| compound | symmetry | case | theory | remark | result |
|---|---|---|---|---|---|
| dangling bond on a silicon atom with two Si and one O nearest neighbors, in the vicinity of the HfSiO4/Si(001) interface | - | d = 0.6 Å into Si, interface 2: lower Si(001)/HfSiO4 | HSE06 | one site in one model; shallow levels aren't counted | equilibrium trap charge state with EF at Ev of Si 1 e; most stable charge state for a Fermi level at the Si conduction-band edge 0.00 e |
| α-quartz SiO2(0001) with 9.7 geminal silanols per nm², after adsorbing 1.4 HCl per nm² | - | reaction HCl(g) → HCl(surface, split or whole), 1.44 nm² cell | HSE06//r²SCAN+rVV10 | not checked against measurements | mean energy of reaction for building up this coverage from zero -0.17 eV; coverage-averaged reaction energy, 0.7 nm⁻² → this coverage -0.17 eV |
| elementary step TaI4* + * → TaI3* + I* on Al3Ta(110) with Al termination | - | - | harmonic transition-state theory on rev-vdW-DF2 | this method missed its lab check on barriers | log10 k_fwd (s⁻¹) at 200 °C 10.9; log10 k_fwd (s⁻¹) at 300 °C 11.1; log10 k_fwd (s⁻¹) at 400 °C 11.3; log10 of the reverse rate constant in s⁻¹ at 300 °C, per site at unit coverages 6.8 |
| reaction Ti(CH3CH(CH3)O)(NH3)* → Ti(CH3CH(CH3)O)* + NH3* on N/Ti-terminated TiN(100) | - | - | harmonic transition-state theory on r²SCAN+rVV10//rev-vdW-DF2 | the same calculation in rev-vdW-DF2 missed its lab check on barriers | log10 k_fwd (s⁻¹) at 200 °C 7.0; log10 k_fwd (s⁻¹) at 300 °C 8.0; log10 k_fwd (s⁻¹) at 400 °C 8.7; log10 of the reverse rate constant in s⁻¹ at 300 °C, per site at unit coverages 10.2 |
| isolated neutral K–Os diatomic system | - | lowest state found, head-on (180° c.m. scattering), c.m. energies | scalar-relativistic CCSD(T) | not checked against measurements | distance of closest approach at 300 eV 0.844 Å; distance of closest approach at 1000 eV 0.613 Å |
| grain-boundary Pd in bcc Mo, S3 (112)[1-10] symmetric tilt boundary | - | one segregated atom for every 0.73 nm² of boundary | r2SCAN | only its sign was checked against measurements | solute-induced change in the work of separation per solute atom in the Rice-Wang model, solute staying where cleavage leaves it (negative = embrittling) -0.88 eV; W_sep(segregated) − W_sep(clean), as-cleaved solute position -0.19 J m⁻² |
| monoclinic HfO2 | P21/c | Zr on Hf's site, charge -1, spin 1/2, about C1 symmetry | HSE06 | - | total spin population on the Hf atoms 0.24 electrons; total spin population on the O atoms 0.32 electrons; total spin population on the Zr atoms 0.44 electrons |
| clean (110) surface of InP | - | reaction SiH4(g) → SiH3* + H* (dissociative adsorption; SiH3 goes to the P atom and H to the In atom) at two bonded surface atoms (bare In and bare P), 1.47 nm² supercell | r²SCAN+rVV10 | - | Si–P interatomic distance for the new bond in the product structure 2.23 Å; H–In interatomic distance for the new bond in the product structure 1.73 Å |
| amorphous InGaZnO4 (cooled at 270 K/ps) | - | O atom (bonded to 1 In, 1 Ga and 1 Zn; 3.96 Å from the defect) at interstitial H (charge -1; as a hydroxyl; nearest metals Ga at 2.5 Å, In at 2.7 Å, Zn at 3.0 Å, In at 3.4 Å and In at 3.5 Å) | r2SCAN | not checked against measurements; a learned potential made the glass; it may ionize in a larger cell; metals trap two of the electrons, and in HSE06 such forms are almost never as stable as charge +1; without the cell's charged background, about 0.2 eV higher per unit of positive charge; with the core hole its sign may differ | initial-state chemical shift of the O 1s binding energy from its mean in the defect-free film -0.43 eV; O 1s binding energy shift without final-state effects, relative to the same atom in the absence of the defect -0.35 eV |
| gaseous BF3(py) | - | name: trifluoro(pyridine)boron | ωB97M-V without VV10//ωB97X-D3(BJ) | not checked against measurements | mean static electronic polarisability 11.6 Å^3 |
| otherwise H-covered Si(001)-2×1 | - | reaction Cl* + H* → HCl(g) (recombinative desorption) with one atom from each of two neighbouring top atoms that aren't dimerised (SiH-Cl and SiH-H), 2.36 nm² cell | transition-state theory on HSE06-D3(BJ)//r²SCAN+rVV10 | r2SCAN+rVV10 missed its lab check on barriers; a lower path may exist | log10 of the rate coefficient for crossing the barrier, in s⁻¹, at 400 °C -3.0; log10 of the rate coefficient for crossing the barrier, in s⁻¹, at 600 °C 0.7; log10 of the rate coefficient for crossing the barrier, in s⁻¹, at 800 °C 3.0; log10 of the rate coefficient for crossing the barrier, in s⁻¹, at 1000 °C 4.6 |
| amorphous Ga-Zn oxide (Ga:Zn = 5:1) | - | O atom (bonded to 3 Ga; 2.94 Å from the defect) at interstitial H (charge +1; as a hydroxyl; nearest metals Ga at 2.4 Å, Zn at 2.4 Å, Ga at 2.6 Å, Ga at 3.1 Å and Ga at 3.2 Å) | HSE06 on r²SCAN geometries | such values missed their lab check; a learned potential made the glass | nuclear quadrupole coupling constant C_Q of ¹⁷O 5.77 MHz |